Computed values

- PbNa3Se (R-3m): HSE06 with spin-orbit coupling computed energy band gap 0.47 eV
- Ga3LuO6 (P2_1/c): r2SCAN mean atomic volume 11.7 A^3/atom
- CuY3O5 (P2_1/m): r2SCAN formation energy from the elements -3.23 eV/atom
- Y2Sc3Ni3 (Cmcm): r2SCAN formation energy from the elements -0.29 eV/atom
- VSI (C2/m): r2SCAN+rVV10 fit to orders magnon bandwidth W from a fit to the energies of magnetic configurations 475 meV, Curie-Weiss temperature from energy mapping 1049 K, T_ord^MFA (total-energy mapping) 1049 K
- cubic AlP: r2SCAN+rVV10 net magnetization 0.00 μB/atom
- MnF2 (P-31m): r2SCAN+U formation energy from the elements -2.92 eV/atom [lab value: MnF2 (P42/mnm): formation enthalpy -190 kcal/mol (298 K)]
- Al2CaF8 (C2/m): HSE06 computed energy band gap 9.27 eV
- Au2PtCs4 (I-42d): HSE06 computed energy band gap 2.04 eV
- BaAs2O6 (Fd-3m): r2SCAN density 5.91 g/cm³, energy above the lowest-energy combination of other phases 83 meV per atom, E_coh per atom 4.56 eV/atom
- NiCo3Cr6Si2C2 (Ima2): r2SCAN shear modulus 143 GPa, Young modulus 354 GPa
- NaAl(CO3)(OH)2 (Imma): HSE06 computed Eg (direct) 7.26 eV